Simulation summary

Calculations on the C + Na system (two neutral atoms in free space) (lowest-lying state found, classical elastic scattering, repulsive part of the interaction, vs. relative kinetic energy) with scalar-relativistic ωB97M-V (remark: not checked against measurements) yield an elastic momentum-transfer cross section Qm at 100 eV of 1.52 Å², an elastic momentum-transfer cross section Qm at 300 eV of 0.775 Å², an elastic momentum-transfer cross section Qm at 1000 eV of 0.314 Å² and an elastic momentum-transfer cross section Qm at 3000 eV of 0.106 Å².